Calculated properties

[r2SCAN+rVV10] bare Ru(0001), reaction [C2H5S]* + Hf(NMe2)4 → NMe2* + [C2H5S]Hf(NMe2)3 (Hf(NMe2)4 = tetrakis(dimethylamido)hafnium) at a full inhibitor layer of diethyl disulfide (bound by Et2S2 → 2 C2H5S*; 2.5 per nm²), less one molecule per cell,, 1.57 nm² cell (remark: an unconfirmed saddle): partial charge of the reacting Ru atom at the transition state from Bader analysis = 0.16 e, partial charge of the reacting S atom at the transition state from Bader analysis = -0.56 e, partial charge of the reacting Hf atom at the transition state from Bader analysis = 2.35 e, partial charge of the reacting N atom at the transition state from Bader analysis = -1.13 e